First-principles data

NaAlSe2 (space group I4/mcm) | HSE06 | calculated bandgap energy: 3.24 eV
Sr3Ga4O9 (space group P-1), gap: HSE06, wavelength: 589, thickness: 500 | r2SCAN | calculated Kane energy EP of the lowest direct interband transition: 1.25 eV
CaV2O6 (calcium metavanadate) (space group C2/m) | HSE06, on the structure from r²SCANh, of the electrons alone, at long wavelengths | n (HSE06): 1.864 | birefringence Δn calculated with HSE06: 0.172
In3AlP4 (space group I-42m) | HSEsol | volume: 23.7 Å3/atom
cesium silver bismuth chloride double perovskite (space group Fm-3m), (210) surface | r²SCAN+rVV10 | surface energy σ: 0.31 J m⁻²
sulvanite-type copper tantalum telluride | r²SCAN+rVV10 | rigidity modulus: 25 GPa | E: 61 GPa
Zn5Te4Se (space group P3m1) | HSE06 | calculated min. direct gap: 1.51 eV
Fe5Co4Ge (space group R-3m) | r2SCAN | bulk modulus K: 208 GPa